crystal & symmetry & system & functional & remark & result & observed \\
\hline
SiMe3Cl adsorbed on Ru(0001), with a quarter layer of O in hcp hollows (2×2) & - & intact molecule, surface coverage 0.99 nm^-2 & vdW-DF2 & not checked against measurements; at best metastable, as a reacted form is lower in r2SCAN+rVV10 & adsorption energy E$_{ads}$ (negative = exothermic) -0.65 eV & - \\
adlayer of CO on the Al-terminated (100) surface of RuAl & - & cell cross-section 1.07 nm^2 & r²SCAN+rVV10//rev-vdW-DF2 & not checked against measurements & average binding energy per adsorbate at 0.9 per nm², with negative meaning bound -0.86 eV; average binding energy per adsorbate at 5.6 per nm², with negative meaning bound -0.88 eV; average binding energy per adsorbate at 7.4 per nm², with negative meaning bound -0.89 eV; average binding energy per adsorbate at 11.2 per nm², with negative meaning bound -0.87 eV; average binding energy per adsorbate at 13.0 per nm², with negative meaning bound -0.77 eV; average binding energy per adsorbate at 14.9 per nm², with negative meaning bound -0.64 eV & - \\
amorphous 4:1:1 indium-gallium-zinc oxide & - & In atom (bonded to 6 O; 3.99 Å from the defect) at an O vacancy holding one H (charge +1; as H on metal; the missing O was bonded to 2 In and 1 Ga; nearest metals In at 2.0 Å, In at 2.2 Å, Ga at 2.9 Å, In at 3.3 Å and In at 3.9 Å) & r²SCAN & not checked against measurements; a learned potential made the glass; includes a lasting rearrangement of the glass; without the cell's charged background, about 0.2 eV higher per unit of positive charge; with the core hole its sign may differ & initial-state contribution to the In 1s binding energy shift from the average over In atoms in the defect-free film 0.18 eV; ΔE$_B$(In 1s, initial state) with respect to the same site in the defect-free cell 0.38 eV & - \\
isolated Ga⁰–Ga⁰ atom pair & - & energetically lowest electronic state obtained & scalar-relativistic r²SCAN & - & excitation energy from the lowest to the next electron configuration found at 0.35 Å 0.25 eV; excitation energy from the lowest to the next electron configuration found at 0.4 Å 0.79 eV; excitation energy from the lowest to the next electron configuration found at 0.45 Å 0.25 eV; excitation energy from the lowest to the next electron configuration found at 0.5 Å 0.42 eV; excitation energy from the lowest to the next electron configuration found at 0.9 Å 0.73 eV; excitation energy from the lowest to the next electron configuration found at 1 Å 0.06 eV & - \\
gaseous Hf(NHSi(NH2)3)(N(CH3)2)2Cp & - & - & ωB97X-D3(BJ) & - & electric dipole moment 2.24 D & - \\
amorphous-phase InGaZnO$_4$ & - & O atom (bonded to 1 In, 1 Ga and 1 Zn; to 1 In, 1 Ga and 2 Zn without the defect; 1.92 Å from the defect) at interstitial H (charge -1; as a hydroxyl; nearest metals Ga at 2.4 Å, In at 2.5 Å, In at 2.7 Å, In at 2.9 Å and In at 3.1 Å) & LAK on r²SCAN geometries & such values missed their lab check; a learned potential made the glass; metals trap two of the electrons, and in HSE06 such forms are almost never as stable as charge +1; includes a lasting rearrangement of the glass & C_Q(¹⁷O) 4.15 MHz & - \\
pair of neutral Zr and Os atoms in vacuum & - & lowest electronic state obtained, classical binary collision, repulsive part of the potential only, energy in the centre-of-mass frame & scalar-relativistic MP2 & not checked against measurements; less sure, as one determinant describes the pair poorly; far from CCSD(T), as second order isn't enough & diffusion cross section at 100 eV 4.69 Å²; diffusion cross section at 300 eV 3.23 Å²; diffusion cross section at 1000 eV 1.92 Å² & - \\
Si-F bond cleavage in Si(SiH$_3$)$_3$-F (cluster model of halogen-etched Si) by aqueous OH⁻ & - & no further explicit waters, etchant at 1 mol/L, associative path & ωB97M-V/SMD//B3LYP-D4 & this method missed its lab check; with so few waters the separated reactants lie too high, so the etchant seems too reactive & effective activation Gibbs energy at 25 °C (maximum rise above the lowest preceding minimum, reactants included) 30.8 kJ/mol; log10 of the Eyring rate constant per bond (s⁻¹) at 25 °C and 1 M etchant 7.4 & - \\
vacuum-separated ZrO$_2$ (100) slab containing 6 cation layers and constructed from the monoclinic structure (space group P21/c) & - & with 2 adsorbed HCl per face in a 28 Å² surface unit cell & r²SCAN+rVV10 & the same calculation in HSE06 missed its lab check; sensitive to the arrangement of H; the k-mesh can miss a band edge & depth of the bulk valence band maximum below the average of the two surface vacuum levels 8.64 eV & - \\
Cu & Fm$\bar{3}$m, cubic & shear displacement of 1/2[1$\bar{1}$0] across the (110) slip plane & r²SCAN & not checked against measurements & unstable SFE with out-of-plane relaxation only 772 mJ/m²; position of the unstable stacking fault as a fraction of the slip vector (normal relaxation only) 0.5; τ$_{max}$ (relaxed only along the normal) 9.70 GPa & - \\
Pca2_1 HfO$_2$(001) ferroelectric capacitor with Si-terminated NiSi$_2$(001) electrodes under short-circuit boundary conditions & - & 8 cation layers thick, fluorite-type NiSi$_2$ strained to match the film, abrupt interfaces, single domain, polarization relative to cubic fluorite & PBEsol in Quantum ESPRESSO on r²SCAN+rVV10 geometries & the same calculation in HSE06 missed its lab check; the electrode is strained by up to 6.7%; an electrode reconstructed & electron barrier Φ$_e$ at the interface with negative bound polarization charge 1.56 eV; electron barrier height for polarization directed toward the interface 1.38 eV; hole barrier height for polarization directed away from the interface 2.82 eV; hole SBH at the interface on the head side of the polarization vector 3.01 eV & - \\
bare CoSi2(111), ending in a Si-Co-Si trilayer & - & surface Co atom (bonded to 7 Si, and to Co of the adsorbate; 0.7 Å below the adsorbate-free surface's top heavy atom) beside reacted Co(CO)3(NO) (split into C2CoNO3 (on Co and Si) and CO (on Co)), coverage 0.91 per nm² & RPBE ΔSCF on r²SCAN+rVV10 geometries & its lab check passed, but had no case like this; other products may be lower & Co 2p3/2 core-level shift with respect to the substrate line -0.22 eV & - \\
α-quartz SiO$_2$ & - & complex of carbon on the oxygen site and germanium on the silicon site, charge -1, spin 1/2, about C1 symmetry, nucleus: O with 2 Si at 1.61 to 1.62 Å, 3.53 Å from the atom with the most spin & DD-PBE0 on HSE06 geometries & - & ¹⁷O Fermi contact term -3.12 MHz; anisotropic ¹⁷O hyperfine coupling constant b (A∥ = a + 2b) -0.69 MHz; C$_Q$(¹⁷O) -5.68 MHz; local spin population from Voronoi analysis 0.009 electrons & - \\
the gas-phase dissociative electron attachment e⁻ + LaBr2(NH2) → LaBr2⁻ + NH2 & - & - & r²SCAN-D4//ωB97X-D3(BJ) & not checked against measurements & thermochemical onset at 0 K 2.74 eV & - \\
gas-phase ion-pair dissociation e⁻ + MoOClBr → MoOBr⁺ + Cl⁻ + e⁻ & - & - & B2GP-PLYP-D3(BJ)//ωB97X-D3(BJ) & not checked against measurements & thermochemical onset at 0 K 9.03 eV & - \\
beta-SiC & - & zinc at an interstitial site, q = +2, defect density 1×10²⁰ cm⁻³, RTA at 300 K, without phonon-carrier scattering & HSE06 (partly with r²SCAN force constants) + T-matrix and Boltzmann transport & the same calculation in r2SCAN missed its lab check on dopants that give free carriers; the defect's scattering is probably a little low; may not be converged in the phonon mesh & frequency below which phonons carry 50% of the heat 2.0 THz; cutoff phonon mean free path for 50% accumulation of κ$_{lat}$ 2600 nm & - \\
B3-type GaN with Er at 50% cation-site occupancy & - & fully relaxed Ga$_{24}$Er$_{24}$N$_{48}$ supercell, one special quasi-random structure & r²SCAN+rVV10 & not checked against measurements & lattice constant a 4.838 Å & - \\
nickel at the symmetric [$\bar{1}$11] tilt boundary Σ7 (321) of bcc tungsten & - & substituted for W, areal solute concentration 2.66 atoms/nm² & PBEsol + Landauer transport & the same calculation in r2SCAN missed its lab check on pure metals' clean boundaries; the solute changed the boundary's structure; may not be converged & segregation-induced change in GB specific resistance 0.22 fΩ m²; ASR (area-specific resistance) 1.32 fΩ m²; mean electron reflection probability 54.7 %; G/A (Landauer) 0.4134 ×10¹⁵ S/m² & - \\
t-phase ZrO$_2$ (P42/nmc) with 6.25% Sc (cation-site basis) and 1.56% compensating O vacancies (O-site basis) & - & in-plane cell vectors of the polar phase's (111) plane scaled by +3% biaxial strain, own orientation of lowest energy, one special quasi-random Zr$_{30}$Sc$_2$O$_{63}$ cell & r²SCAN+rVV10 & the tetragonal cell is distorted, and is tetragonal only on average & average Born effective charge of Sc 3.89 e; average Born effective charge of Zr 5.32 e; average Born effective charge of O -2.66 e & - \\
GaN & - & fluorine at an interstitial site, M$_{tot}$ = 0 μ_B at q = +1, M$_{tot}$ = 1 μ_B at q = 0 & DD-r²SCAN & one charge is never the lowest (negative U); one vibration describes it poorly; from an extrapolated curve; such values missed their lab check & Huang–Rhys factor S for relaxation in charge state +1 from the geometry of charge state 0 45; Huang–Rhys factor S for relaxation in charge state 0 from the geometry of charge state +1 110 & - \\
Pt$_3$Ga & I4/mcm, tetragonal & r2SCAN lattice parameters and atomic positions & HSE06 + Boltzmann transport with a constant mean free path & not checked against measurements; the lattice has imaginary phonons at 295 K in one or more functionals & orbital contribution to the transverse MR ratio (3-axis avg., B·λ = 100 T·nm) 1.4 %; orbital contribution to the transverse MR ratio (3-axis avg., B·λ = 1000 T·nm) 31 %; orbital Δρ/ρ (B ∥ I, three-axis average, Bℓ = 100 T nm) 0.83 %; orbital Δρ/ρ (B ∥ I, three-axis average, Bℓ = 1000 T nm) 18 % & - \\
dissociation of gaseous PH(SiH$_3$) into PH and SiH$_3$ & - & - & PBE0-D3(BJ)//ωB97X-D3(BJ) & not checked against measurements & energy required to break the bond at T = 0 K 2.81 eV & - \\
Al & Fm-3m & step along [011] on the (100) surface, unreconstructed, one layer high, from the vicinal (11 -1 1) surface with terraces 15.6 Å wide, for the Al atom with 10 neighbours within 3.41 Å & GGA-PBEsol & - & displacement u$_⊥$ from the bulk lattice site (normal to the vicinal plane, positive outwards) 0.10 Å; mean bond strain with respect to the bulk crystal 0.8 % & - \\
(401) Ir surface & Fm$\bar{3}$m, cubic & vicinal to (100), no surface reconstruction & LDA on rescaled PBEsol geometries & not checked against measurements & vacuum work function 5.58 eV & Ir (phase not stated): work function 5.4 eV (zero-temperature intercept of linear fit in T) \\
gas-phase reaction Si(CH3)3(N(CH3)2) + Si(OH)(OSiH3)3 → Si(CH3)3(OSi(OSiH3)3) + HN(CH3)2 & - & second reactant: a molecular model of a lone silanol; surface modeled: silica & PBE0-D3(BJ)//ωB97X-D3(BJ) & not checked against measurements & enthalpy of reaction at 298 K -75.4 kJ/mol & - \\
MoCl$_5$/CH$_3$CH(CH$_3$)OH thermal ALD process for Mo on Mo(110) & - & doses: 10 Pa for 2 s then 100 Pa for 10 s, with 5 s purges & a mean-field microkinetic model on RPBE//rev-vdW-DF2 (worse than guessing on published processes) & this model missed its lab check; no growth of Mo, with solid MoCl2 favoured; that may be false, as this functional puts deposition too far uphill & net Mo atom uptake per ALD cycle at 100 °C 0.00 atoms/nm²; net Mo atom uptake per ALD cycle at 200 °C 0.00 atoms/nm²; net Mo atom uptake per ALD cycle at 300 °C 0.00 atoms/nm² & - \\
beta-Ga$_2$O$_3$ & - & tantalum on the gallium site, lowest formation energy configuration for each q & r²SCAN & not checked against measurements & lowest principal elastic dipole moment at charge +2 and E$_F$ = E$_v$ (positive sign: defect expands the lattice) 4.4 eV; second-largest principal value of the elastic dipole tensor P$_{ij}$ at q = +2 with the Fermi level at the valence band edge (positive sign for expansion) 8.1 eV; P$_1$ in the +2 charge state for E$_F$ = E$_v$ (elastic dipole principal values ordered P$_1$ ≥ P$_2$ ≥ P$_3$, positive for dilatation of the crystal) 8.4 eV & - \\
interstitial Cu at the Σ5 (310)[001] symmetric tilt grain boundary in diamond-cubic Si & - & q = +1, 1 solute atom per 0.94 nm² & r²SCAN & not checked against measurements; no finite-size charge correction & min E$_{seg}$ vs. interstitial solute in bulk Si (E$_{seg}$ < 0: segregation favored) -0.39 eV & - \\
the gas-phase reaction NbBr5 → NbBr4 + Br & - & - & rev-vdW-DF2//PBE0-D3(BJ) & not checked against measurements & reaction enthalpy at 298 K 248.6 kJ/mol & - \\
HCOOH adsorbed on Si0.5Ge0.5(100)-(2×1), with one H on each dimer atom & - & coverage 0.82 per nm², intact & r²SCAN+rVV10 & one random arrangement of the alloy; at best metastable, as a reacted form is lower in r2SCAN+rVV10 & Q$_{Bader}$(adsorbate), net -0.04 e; adsorbate-induced shift of the vacuum level -0.19 eV & - \\
pre-reactive complex in the gas-phase insertion reaction of Al(CH$_3$)$_2$Cl with SiH$_2$ to give Al(SiH$_2$CH$_3$)(CH$_3$)Cl & - & singlet spin state & ωB97M-V//ωB97X-D3(BJ) & not checked against measurements & relative enthalpy ΔH at 298 K (isolated reactants taken as zero) -117.1 kJ/mol & - \\
epitaxial Ta strained to the in-plane lattice of Al(100) & - & - & r²SCAN+rVV10 & this method missed its lab check on wetting & incremental formation energy per atom of layer 1 vs. unstrained bulk metal (negative values indicate wetting) 0.78 eV; ΔE$_f$ (ML 2) per atom vs. unstrained bulk metal 0.04 eV; ΔE$_f$ (ML 3) per atom vs. unstrained bulk metal 0.12 eV; γ(1 ML/substrate) − γ(bare substrate), with μ$_{metal}$ = E$_{bulk}$ 1.56 J/m2; binding energy per atom of the first monolayer relative to free atoms (positive = bound) 7.53 eV; energy of the substrate-capped first monolayer relative to the uncapped overlayer, per film atom -1.03 eV & - \\